DFT results

compound & system & functional & remark & separation between the ruthenium atom and each of its 4 nearest phosphorus atoms [Å] & stretching force constant between ruthenium and each of its 4 nearest phosphorus atoms [eV/Å²] \\
\hline
zinc-blende BP & Ru$_\text{B}$ center, charge +1 & HSE06 & from a small supercell, whose images affect the defect strongly & 2.17 & 17.7 \\